Computed values

Within DFT-r2SCAN, a Zn atom (bonded to 5 O at 1.93 to 2.22 Å) in amorphous In-Zn oxide (In:Zn = 1:3) (defect-free, quenched sample 5) (remark: such values missed their lab check; a learned potential made the glass) is found to have a ⁶⁷Zn NQCC (C_Q) of 15.8 MHz and an electric field gradient asymmetry parameter of 0.50.